The Va(Ga)–Sn(In) center in InGaZnO4 (IGZO) in P2/m (Ga and Zn ordered in rows, charge -2, on the In site with 6 O at 2.17 to 2.23 Å) was studied in r²SCAN (remark: such values missed their lab check), where its initial-state O 1s core-level binding energy shift relative to the pristine crystal for an atom 4.3 Å from the defect center equals -1.24 eV.
the reaction Pt(CO)2(OH2)(g) + e⁻ → Pt(CO)(OH2)⁺(g) + CO(g) + 2e⁻ was studied in B2GP-PLYP-D3(BJ)//ωB97X-D3(BJ) (remark: not checked against measurements), where its Eth (thermochemical, 0 K) equals 9.28 eV.